At the hybrid DFT (HSE06) level, Ta3Cr5 (Cmmm) shows a density of states within about 0.2 eV of the Fermi level of 0.463 states/eV per atom.